Compound & Symmetry & Functional & Result \\
\hline
Sn5S4Se & I4/m & DFT (PBEsol) & bulk elastic modulus 60 GPa \\
KScS2 & C2 & PET-MAD-S 1.6 (machine-learned potential) & lowest zone-center optical phonon frequency (negative if imaginary) 36.41 cm⁻¹ \\
La₃Se₄ & R3̄m, rhombohedral & optPBE-vdW & density of states within about 0.2 eV of the Fermi energy 0.382 states/eV per atom \\
nickel nitride & P6₃22, hexagonal & PET-OMat-S (machine-learned potential) & mean atomic volume 9.8 Å3/atom \\